Simulation summary

crystal & method & d$_{TS}$(Al-N), breaking bond [Å] & magnitude of the imaginary vibrational wavenumber at the saddle point, slab kept rigid [cm^-1] & q$_{Bader}$(ads) at the TS [e] & ΔZPE‡ (forward) [eV] \\
\hline
reaction Al(N(CH$_{3}$)$_{2}$)(C$_{2}$H$_{5}$)* → Al(C$_{2}$H$_{5}$)* + N(CH$_{3}$)$_{2}$* on Al-terminated D023-ZrAl$_{3}$(110) & rev-vdW-DF2 & 3.10 & 113 & -0.81 & -0.04 \\